Simulation summary

[PBEsol] Mg₂O₆SiSn in Cc: ρ = 4.353 g/cm³, average nearest-neighbor distance ⟨dNN⟩ = 1.835 Å, a = 9.781 Å, b-axis length = 8.876 Å, unit-cell parameter c = 5.203 Å, ∠(a, c) of the conventional cell = 100.2 °